First-principles data

| Crystal | Symmetry | System | Method | Remark | Result |
|---|---|---|---|---|---|
| amorphous Ga2O3 | - | Ga atom (bonded to 4 O; 2.72 Å from the defect) at an O vacancy (charge +2; the missing O was bonded to 3 Ga; nearest metals Ga at 1.6 Å, Ga at 2.5 Å, Ga at 2.7 Å, Ga at 3.2 Å and Ga at 3.3 Å) | DFT-r2SCAN | such values missed their lab check; a learned potential made the glass | ⁷¹Ga NMR quadrupolar coupling parameter C_Q 7.2 MHz; quadrupole asymmetry parameter η 0.84 |
| the aqueous reaction H2O + SiF3(OHf(OH)3) → SiF3(OH) + Hf(OH)4 | - | undissociated molecules at 1 mol/L in pure water, no explicit solvent | PBE0-D3(BJ)/SMD//B3LYP-D4 | checked against only a few measurements | Gibbs free energy change for the reaction at 25 °C 28.3 kJ mol⁻¹ |
| IrSi | No. 62 | interstitial argon diffusion, on the way Ar takes a site of Si and pushes that atom out | DFT-r2SCAN | not checked against measurements; the small cell strains the interstitial, raising its energy; the small cell strains the saddle, raising its energy; a lower path may have been missed | diffusion barrier in the (001) plane without zero-point correction 3.03 eV; Em in the (001) plane (incl. ZPE) 3.02 eV |
| reaction Ni(CH2CHCH2)* + H* → Ni* + CH3CHCH2* on Ni/Si-terminated NiSi(010) (axes b < a < c) | - | - | r²SCAN+rVV10//rev-vdW-DF2 | this method puts whole depositions too far uphill | reaction energy at infinite separation of the adsorbed species -0.18 eV |
| amorphous In-Ga-Zn oxide (In:Ga:Zn = 2:1:3) | - | O atom (of a hydroxyl; neighbours Zn at 2.00 Å (which has 4 O), Zn at 2.04 Å (4 O), In at 2.46 Å (6 O); H at 0.995 Å; 1.0 Å from the defect) at interstitial H (charge +1; as a hydroxyl; nearest metals Zn at 2.5 Å, Zn at 2.5 Å, Zn at 2.6 Å, In at 2.7 Å and In at 3.2 Å) | LAK on r²SCAN geometries | such values missed their lab check; a learned potential made the glass; includes a lasting rearrangement of the glass | nuclear quadrupole coupling constant C_Q of ¹⁷O -4.63 MHz; quadrupole asymmetry parameter η 0.15 |
| the gas-phase dissociation AlMe(NiPr2)⁺ → AlMe + NiPr2⁺ (rearranged) | - | - | ωB97M-V//ωB97X-D3(BJ) | not checked against measurements | reaction energy for dissociation at 0 K 1.42 eV |
| Se-doped BP (F-43m, 6.7×10²⁰ cm⁻³, 1.56% of P sites substituted) | - | periodic array of neutral dopants, at the undoped r2SCAN lattice, no spin-orbit coupling | LAK on r²SCAN geometries | the same calculation in HSE06 missed its lab check | Drude effective mass of the dopant-free host with as many conduction electrons, modelled with rigid bands 0.378 m0; rigid-band unscreened plasma energy of the pristine host at equal electron density 1.56 eV |
| YCl2(thf)⁺ + Cl dissociative-ionization channel of gas-phase YCl3(thf) (one electron in, 2 electrons out) | - | thf: tetrahydrofuran | PBE0-D3(BJ)//ωB97X-D3(BJ) | not checked against measurements | thermodynamic threshold (T = 0 K) 10.85 eV |
| gas-phase ligand exchange between SiH2Br2 and AlH3 to form SiH3Br and AlH2Br | - | - | PBE0-D3(BJ)//ωB97X-D3(BJ) | not checked against measurements | ΔHr(T = 298 K) -73.8 kJ mol⁻¹ |
| bare Mo(110) surface | - | band of the symmetric Mo-N stretch of NH2 bonded to two Mo (one mode per cell) at the reacting site before the step NH2* → NH* + H* (earlier: NH2 is adsorbed alone), 1.1 nm² cell | rev-vdW-DF2 | - | d_avg of the bonds involved in the stretching mode 2.175 Å |
| pristine W(110) | - | ordered monolayer of the thiol C18H38S (R-SH → RS* + ½ H2, R = octadecyl), 3.54 molecules per nm², 1 per cell | optB88-vdW on rev-vdW-DF2 geometries | not checked against measurements | SAM formation energy per molecule vs the unfunctionalized surface and gas-phase precursor (negative if exothermic) -4.36 eV |
| an O vacancy with added 2 H near the interface of SiO2 on the polar faces of GaN | - | 1.4 Å into the amorphous SiO2 from interface 2, the N face, (000-1), of GaN against SiO2 | DFT-r2SCAN | one site in one model; this method missed its lab check | O–H bond length in charge state +2 1.017 Å; oxygen–hydrogen harmonic stretching wavenumber, charge state +2 2743 cm⁻¹; anharmonically corrected O-H stretching frequency, q = +2 2267 cm⁻¹; harmonic ν(O-D) at q = +2 1997 cm⁻¹; anharmonically corrected O-D stretch wavenumber for charge state +2 1751 cm⁻¹ |
| m-HfO2 | - | pair made of a fluorine-on-oxygen substitution and a titanium-on-hafnium substitution, charge -1, spin 1, on the O site with 3 Hf at a mean 2.08 Å, about C1 symmetry, nucleus: F with 2 Hf at 2.10 to 2.22 Å and 1 Ti at 2.22 Å, part of the defect, 2.22 Å from the atom with the most spin | PBEsol on HSE06 geometries | - | spin density integrated over the atom's Voronoi cell 0.039 electrons |
| elementary step CH3N(CH2)CH3* → CH3N(CH)CH3* + H* at the Al/Ru-terminated (110) surface of RuAl | - | - | optB88-vdW//rev-vdW-DF2 | not checked against measurements | reaction energy at infinite separation of the adsorbed species -0.34 eV |
| amorphous ternary oxide containing gallium and zinc in a mole ratio of 5 to 1 | - | H that isn't a hydroxyl's at an O vacancy holding one H (charge 0; with one electron trapped on metals) | HSE06 on r²SCAN geometries | not checked against measurements; a learned potential made the glass; such forms are almost never the stable ones; some sites may ionize in a larger cell; some sites aren't minima in HSE06 | ¹H hyperfine Fermi contact term (32-site average) 88 MHz; minimum isotropic ¹H hyperfine coupling constant over 32 sites -1.0 MHz; highest isotropic hyperfine constant a_iso of ¹H across 32 sites 266 MHz; standard deviation (1σ) of the ¹H isotropic hyperfine coupling constant over 32 sites 81 MHz; ¹H isotropic hyperfine interaction, mean for the 5 sites bonded to 1 Ga 24 MHz; ¹H isotropic hyperfine interaction, mean for the 16 sites bonded to 2 Ga 92 MHz |
| initially bare tetragonal SrTiO3(001), TiO2-ended, after adsorbing 7.4 HF per nm² | - | removal of one surface atom as TiF4(g), 1.21 nm² cell | r²SCAN+rVV10 | not checked against measurements; a rebuilt layer, which a real surface needn't reach; an upper bound | energy required for removal at the least strongly held site found, any ligands being taken from the surface 6.01 eV |